First-principles data

1. LiVOsSn (F-43m): PET-OMAD-S (machine-learned potential) (remark: without LO-TO splitting) highest optical phonon frequency at Γ 401 cm⁻¹
2. Sc2In3YSb6 (P3m1): MACE-MPA-0 (machine-learned potential) (remark: without LO-TO splitting) highest optical phonon frequency at Γ 191 cm⁻¹
3. Ga3Sb4BN8 (P3m1): PET-OMat-S (machine-learned potential) (remark: without LO-TO splitting) highest optical phonon frequency at Γ 936 cm⁻¹
4. Mo3Pt3Co2 (Pmm2): MACE-MPA-0 (machine-learned potential) (remark: without LO-TO splitting) highest optical phonon frequency at Γ 192 cm⁻¹
5. 1T-hafnium diselenide: optB88-vdW (remark: without LO-TO splitting) highest optical phonon frequency at Γ 209 cm⁻¹
6. PdFe (Pm-3m): EAM (force field) (remark: not the ground state; without LO-TO splitting) highest optical phonon frequency at Γ 226 cm⁻¹
7. In3Ga4Sb6As (Cm): PET-OMat-S (machine-learned potential) (remark: without LO-TO splitting) highest optical phonon frequency at Γ 217 cm⁻¹
8. C12H4F4Cl2Se2 (P-1): rVV10 (remark: doubtful: the cell isn't fully relaxed; without LO-TO splitting) highest optical phonon frequency at Γ 3102 cm⁻¹